{"compound": "trigonal W₇V₂", "space_group": "P-3m1", "system": "(10-10) slab, t_film = 15.2 Å", "method": "PBEsol", "work function [eV]": 4.24}
{"compound": "orthorhombic TiGeO₄", "space_group": "P2₁2₁2", "system": "Si_Ge, 1 in every 8 substituted", "method": "r2SCAN", "calculated widest gap near the Fermi level [eV]": 2.541, "calculated gap between filled and empty levels [eV]": 2.541}
{"compound": "hexagonal Pd₃Ta", "space_group": "P6₃/mmc", "system": "(10-11) slab, t_film = 13.2 Å", "method": "r2SCAN+SOC", "surface energy [J/m2]": 2.15}
{"compound": "hexagonal Gd2O2S", "space_group": "P-3m1", "system": "(11-20) surface, 5.7 Å film", "method": "HSE03", "largest spin moment on one atom [μB]": 6.934}
{"compound": "monoclinic BiNa₂Rb₄As", "space_group": "C2/m", "method": "r2SCAN", "mean electron effective mass [m_e]": 0.11}
{"compound": "orthorhombic Lu₂S₂Te", "space_group": "Immm", "system": "(010) slab, t_film = 7.8 Å", "method": "HSE06", "electron affinity [eV]": 3.13}
{"compound": "tetragonal AlRu₃Nb₂", "space_group": "P4/mmm", "method": "PET-OMat-S (machine-learned potential)", "lowest optical phonon at the zone centre (negative if imaginary) [cm⁻¹]": 96.75}
{"compound": "tetragonal ordered Ta₂W₀.₅Mo₀.₅", "space_group": "P4/mmm", "system": "(110) slab, t_film = 6.8 Å", "method": "r2SCAN", "work function [eV]": 4.76}
{"compound": "orthorhombic PtLaSiGe", "space_group": "Amm2", "method": "BLYP", "remark": "doubtful: it includes the strain energy of another functional's geometry", "energy of mixing from LaPtSi2 and LaPtGe2 in the Cmcm structure [meV/atom]": 14.08}
{"compound": "orthorhombic AgPd₄", "space_group": "Immm", "system": "(001) slab, t_film = 13.8 Å", "method": "PBEsol", "density of states within about 0.2 eV of the Fermi level [states/eV per atom]": 1.801}
{"compound": "orthorhombic NiInO₃", "space_group": "Pnma", "system": "(001) slab, t_film = 10.2 Å", "method": "r2SCAN", "work function [eV]": 6.04}
{"compound": "cubic Ga₂Ta₃N", "space_group": "P4₁32", "system": "(001) slab, t_film = 7.0 Å", "method": "HSE03", "calculated band gap [eV]": 0.00}
{"compound": "tetragonal CdAs₂", "space_group": "I4₁22", "system": "Ag_As, 1 in every 16 substituted", "method": "HSE06", "remark": "doubtful: it includes the strain energy of another functional's geometry", "substitution energy [eV]": 1.87}
{"compound": "TaMo2CrN2", "space_group": "P4mm", "system": "neutral Cr vacancy, 24-atom cell, from the pure elements", "method": "r2SCAN+rVV10", "formation energy [eV]": 1.41}
{"compound": "orthorhombic Na₂KP", "space_group": "Pmmn", "system": "(100) slab, t_film = 4.9 Å", "method": "PBEsol", "surface energy [J/m2]": 0.36}
{"compound": "rhombohedral In₂S₃", "space_group": "R-3c", "system": "Se_In, 6.25% Se doping", "method": "PBEsol", "lattice constant a [Å]": 6.577, "lattice constant c [Å]": 17.65, "mean distance from the doped site to its 6 nearest neighbours [Å]": 2.583, "change in volume per atom [%]": 0.361}